Computed values

* V_O defect in the vicinity of the interface between Al2O3 and the As-terminated (001) surface of GaAs, located 2.5 Å into the amorphous Al2O3 film from interface 1, the upper As-terminated (001) GaAs surface, bonded to 3 Al atoms: DFT-HSE06 (remark: one site in one model; one charge is only metastable; this method missed its lab check) energy of the +1/0 transition level relative to the valence-band edge of GaAs -0.69 eV, energy from the +1/0 defect transition level up to the GaAs CBM 1.94 eV, ε(+1/0) − E_VBM, a-Al2O3 3.25 eV, E_CBM(a-Al2O3) − ε(+1/0) 2.18 eV
* Ga vacancy near the interface of a HfO2 layer on a GaAs(110) substrate, depth 3.3 Å in GaAs from interface 2, the lower (110) GaAs face in contact with HfO2, bonded to 4 As: TASK (remark: one site in one model; one charge is only metastable; the defect moves or rebonds away from this site; includes a wider rearrangement of the stack; not converged with the cell's size; the same calculation in HSE06 missed its lab check) energy of the +2/+1 transition level relative to the valence-band edge of GaAs -0.24 eV